{"compound": "Co₈Zn(301) surface", "space_group": "#139", "method": "r2SCAN meta-GGA", "work function [eV]": 5.0}
{"compound": "Na2Se2", "space_group": "P63/mmc", "method": "HSE06 hybrid DFT", "Young's modulus in HSE06 [GPa]": 32, "shear modulus [GPa]": 12.4, "bulk modulus in HSE06 [GPa]": 23, "polycrystalline Poisson's ratio": 0.269}
{"compound": "MgBe₂H₆", "space_group": "#15", "method": "r2SCAN+rVV10", "bulk modulus [GPa]": 35}
{"compound": "Hf₂Ni₂Si₃", "space_group": "#63", "method": "r2SCAN meta-GGA", "shear modulus [GPa]": 102, "Young's modulus [GPa]": 257}